DFT results

[rev-vdW-DF2] clean Mo(110) surface, band of the antisymmetric Mo-C stretch of C bonded to Co, three Mo and O (mixed with the Co-C stretch of C bonded to Co, three Mo and O; the lower in wavenumber of 2 such; one mode per cell) at the reacting site after the step CoCp(CO)2 → Co(C5H5)(CO)* + CO*, 1.1 nm² cell (remark: not checked against measurements; the product may have lower forms): infrared band strength per cell for out-of-plane polarisation = 0.1 km/mol
[rev-vdW-DF2] hydroxylated (0001) surface of hexagonal La2O3 with 10.0 OH groups per square nanometer, band of the O-H stretch of weakly hydrogen-bonded OH bonded to two La (mixed with the O-H stretch of OH bonded to three La; one mode per cell), 1.2 nm² cell (remark: not checked against measurements; one of several forms of this termination): infrared band strength per cell for out-of-plane polarisation = 0.7 km/mol